{"compound": "wurtzite ZnO with 8.33% Cd on the cation sublattice", "system": "(0001) film, ε_xx = ε_yy = +1%, single SQS cell (Zn44Cd4O48)", "method": "r²SCAN", "remark": "not checked against measurements", "√(C_33^D/ρ) [km s⁻¹]": 6.04}